{"formula": "the reaction Ta((CH3)3CN)(N(CH3)2)3(NH2)* + H* → Ta((CH3)3CN)(N(CH3)2)2(NH2)* + HN(CH3)2* on N-terminated ε-TaN(10-11)", "xc": "harmonic transition-state theory on r2SCAN+rVV10//rev-vdW-DF2", "remark": "the same calculation in rev-vdW-DF2 missed its lab check on barriers; only an estimate, as no saddle converged; further bonds break past the saddle", "log10 of the forward rate coefficient in s⁻¹ per surface site at 200 °C, for unit coverages of the reactants": -8.7, "log10 of the forward rate coefficient in s⁻¹ per surface site at 300 °C, for unit coverages of the reactants": -4.9, "log10 of the forward rate coefficient in s⁻¹ per surface site at 400 °C, for unit coverages of the reactants": -2.2, "base-10 logarithm of the per-site reverse rate constant in s⁻¹ at 300 °C and unit coverages": -13.5}
{"formula": "the reaction ZrCp2Cl2* + H* → ZrCpCl2* + CpH* on Al-terminated D023-ZrAl3(110)", "xc": "harmonic transition-state theory on optB88-vdW//rev-vdW-DF2", "remark": "the same calculation in rev-vdW-DF2 missed its lab check on barriers; a lower path, on which other bonds change too, may exist; only an estimate, as no saddle converged", "log10 of the forward rate coefficient in s⁻¹ per surface site at 200 °C, for unit coverages of the reactants": -3.3, "log10 of the forward rate coefficient in s⁻¹ per surface site at 300 °C, for unit coverages of the reactants": -0.5, "log10 of the forward rate coefficient in s⁻¹ per surface site at 400 °C, for unit coverages of the reactants": 1.5, "base-10 logarithm of the per-site reverse rate constant in s⁻¹ at 300 °C and unit coverages": -1.8}
{"formula": "SiH₂Cl₂* → SiHCl₂* + H* on Br-precovered, Si-terminated tetragonal WSi₂(112) (6.4 Br/nm²)", "case": "slab area 1.24 × 10⁻¹⁴ cm² per cell", "xc": "harmonic transition-state theory on rev-vdW-DF2", "remark": "this method missed its lab check on clean surfaces' barriers; the surface itself rearranges; an adsorbed state may be short-lived; the layer has a lower arrangement that the search missed; the barrier may be too high, as the path starts above the reactants' lowest state; the layer rearranges into a higher form than its reference, and a lower one may exist", "log₁₀ of the forward rate constant k_f (s⁻¹) at 200 °C": -5.3, "log₁₀ of the forward rate constant k_f (s⁻¹) at 300 °C": -2.3, "log₁₀ of the forward rate constant k_f (s⁻¹) at 400 °C": -0.2}
{"formula": "dissociation of adsorbed Co(CO)₃(NO) into adsorbed Co(CO)₃ and NO on the Al/Co-terminated CoAl(110) surface bearing 3.3 C₂H₅ per nm²", "case": "slab area 0.91 × 10⁻¹⁴ cm² per cell", "xc": "harmonic transition-state theory on optB88-vdW//rev-vdW-DF2", "remark": "the same calculation in rev-vdW-DF2 missed its lab check on clean surfaces' barriers; the barrier may be too high, as the path starts above the reactants' lowest state; the program warned about an electronic state; may be too fast, as any rise to the separated fragments isn't counted", "log₁₀ of the forward rate constant k_f (s⁻¹) at 200 °C": 3.4, "log₁₀ of the forward rate constant k_f (s⁻¹) at 300 °C": 5.2, "log₁₀ of the forward rate constant k_f (s⁻¹) at 400 °C": 6.5, "log10 of the reactive sticking coefficient at 300 °C, neglecting site blocking by the layer": 0.0}
{"formula": "H elimination from adsorbed cyclo[CH₂CH₂CHCHCH₂CHCHCH] to cyclo[CH₂CH₂CHCHCHCHCHCH]* and H* on the η2-CuAl(001) surface terminated by both Al and Cu (axes b < c < a)", "xc": "harmonic transition-state theory on r2SCAN+rVV10//rev-vdW-DF2", "remark": "the same calculation in rev-vdW-DF2 missed its lab check on barriers", "log₁₀ of the forward rate constant k_f (s⁻¹) at 200 °C": 5.9, "log₁₀ of the forward rate constant k_f (s⁻¹) at 300 °C": 7.3, "log₁₀ of the forward rate constant k_f (s⁻¹) at 400 °C": 8.2, "base-10 logarithm of the per-site reverse rate constant in s⁻¹ at 300 °C and unit coverages": 4.9}
{"formula": "reaction Ni(dmap)2* → Ni(CH3N(CH3)CH2C(CH3)O)(dmap)* + H* on Ni/Si-terminated NiSi(111) precovered with 1.3 dmap per nm²", "case": "1.54 nm² cell, dmap: 1-dimethylamino-2-propoxide", "xc": "harmonic transition-state theory on rev-vdW-DF2", "remark": "this method missed its lab check on clean surfaces' barriers; the barrier may be far too high, as the path may not begin at the reactant's lowest pose; may be too fast, as any rise to the separated fragments isn't counted", "log₁₀ of the forward rate constant k_f (s⁻¹) at 200 °C": -5.7, "log₁₀ of the forward rate constant k_f (s⁻¹) at 300 °C": -2.0, "log₁₀ of the forward rate constant k_f (s⁻¹) at 400 °C": 0.6, "log10 of the reactive sticking coefficient at 300 °C, neglecting site blocking by the layer": 0.0}
{"formula": "CCCHC(C)O* dissociating to CCCHCC* + O* on Al/Cu-terminated θ-CuAl₂(101)", "xc": "harmonic transition-state theory on RPBE//rev-vdW-DF2", "remark": "the surface itself rearranges; a much lower path may exist", "log₁₀ of the forward rate constant k_f (s⁻¹) at 200 °C": -1.7, "log₁₀ of the forward rate constant k_f (s⁻¹) at 300 °C": 0.9, "log₁₀ of the forward rate constant k_f (s⁻¹) at 400 °C": 2.8, "base-10 logarithm of the per-site reverse rate constant in s⁻¹ at 300 °C and unit coverages": -3.0}
{"formula": "conversion of one adsorbed H₂O₂ to 2 adsorbed OH species on the iridium (111) surface precovered by CO at an areal density of 7.8 per nm²", "case": "slab area 1.03 × 10⁻¹⁴ cm² per cell", "xc": "harmonic transition-state theory on optB88-vdW//rev-vdW-DF2", "remark": "the same calculation in rev-vdW-DF2 missed its lab check on clean surfaces' barriers; the layer rearranges into a higher form than its reference, and a lower one may exist", "log₁₀ of the forward rate constant k_f (s⁻¹) at 200 °C": 12.0, "log₁₀ of the forward rate constant k_f (s⁻¹) at 300 °C": 12.2, "log₁₀ of the forward rate constant k_f (s⁻¹) at 400 °C": 12.2, "base-10 logarithm of the per-site reverse rate constant in s⁻¹ at 300 °C and unit coverages": -6.7}